First-principles data

formula & symmetry & case & functional & remark & result & experiment \\
\hline
Er$_2$Si$_2$O$_7$ & C2/m, no. 12 & - & HSE06 & - & calculated band-gap energy 6.32 eV & - \\
MnCu$_2$Ti$_2$F$_{14}$ & Cm, no. 8 & - & PBE+U & - & net spin moment 0.26 μB per atom & - \\
Cd3ZnTe4 & P-43m & - & HSE06@PBE & - & calculated lowest direct bandgap 1.576 eV & - \\
ScAgBr$_4$ & P2/m, no. 10 & -2.4% uniaxial strain along [001] & vdW-DF-C09 & - & calculated band-gap energy 1.29 eV & - \\
Al$_4$PAs$_3$ & Cm, no. 8 & - & r2SCAN & - & mean bond length between the Al site and its 4 nearest neighbours 2.436 Å & - \\
HgZnSeTe & R3m & -2% uniaxial strain along [0001] & Stillinger-Weber (force field) & without LO-TO splitting & highest phonon wavenumber at q = 0 (without LO–TO splitting) 293 cm^-1 & - \\
Co$_4$Pd$_3$Ni & Amm2, no. 38 & -1% biaxial strain in the (001) plane & EAM (force field) & - & energy difference ΔE with respect to the unstrained lattice 1.865 meV atom⁻¹; average in-plane stress (tensile positive) -2.345 GPa & - \\
SnS & P$\bar{6}$m2, no. 187 & - & LDA & - & compression modulus 56 GPa & SnS (alpha): bulk modulus = 36.6 GPa \\